DFT results

With a mean-field microkinetic model on rev-vdW-DF2 (worse than guessing on published processes), we obtain for thermal ALD of Ir on Ir(111) from IrH(PF3)4, then HCOOH (doses: 10 Pa for 2 s then 100 Pa for 10 s, with 5 s purges) (remark: this model missed its lab check; no growth of Ir, with solid C favoured; that may be false, as this functional puts deposition too far uphill) a net growth per cycle (GPC) of Ir at 100 °C of 0.00 atoms/nm² and a net growth per cycle (GPC) of Ir at 200 °C of 0.00 atoms/nm².
With a mean-field microkinetic model on r²SCAN+rVV10//rev-vdW-DF2 (worse than guessing on published processes), we obtain for the IrF$_{6}$/SiH$_{2}$I$_{2}$ thermal ALD process for IrSi on Si-terminated IrSi(011) (b < a < c) (doses: 10 Pa for 2 s then 100 Pa for 10 s, with 5 s purges) (remark: this model missed its lab check; depends on steps whose barriers are unknown; some by-products' volatility is assumed; saturation is unsure, as dense layers rebuild the surface; self-limited growth, off the film's composition; the amount may depend on the film's assumed reach) a net growth per cycle (GPC) of Ir at 200 °C of 5.7 atoms/nm², a net growth per cycle (GPC) of Si at 200 °C of 9.4 atoms/nm², a net growth per cycle (GPC) of Ir at 300 °C of 8.1 atoms/nm², a net growth per cycle (GPC) of Si at 300 °C of 14 atoms/nm², a net growth per cycle (GPC) of Ir at 400 °C of 17 atoms/nm² and a net growth per cycle (GPC) of Si at 400 °C of 29 atoms/nm².